Fe₁₃Ir₃ intermetallic (Pm-3m, no. 221)
functional: r2SCAN
theoretical density: 10.86 g cm⁻³
decomposition energy (negative if stable): 0 meV per atom
cohesion energy: 5.26 eV atom⁻¹
electronic DOS g(EF): 0.36 per eV per atom

Pb₂₇Ti₂TaO₃₃ (lead titanium tantalum oxide) (P1, no. 1)
functional: r2SCAN+rVV10
theoretical density: 9.36 g cm⁻³
decomposition energy (negative if stable): 26 meV per atom
cohesion energy: 4.67 eV atom⁻¹
electronic DOS g(EF): 0.08 per eV per atom

Sr2NiTaO6 (I4/m)
functional: r2SCAN
theoretical density: 7.07 g cm⁻³
decomposition energy (negative if stable): 28 meV per atom
cohesion energy: 6.07 eV atom⁻¹
electronic DOS g(EF): 0.09 per eV per atom

ordered ScSe₀.₈S₀.₂ (R-3m, no. 166)
functional: r2SCAN+rVV10
theoretical density: 4.85 g cm⁻³
decomposition energy (negative if stable): 45 meV per atom
cohesion energy: 5.39 eV atom⁻¹
electronic DOS g(EF): 0.61 per eV per atom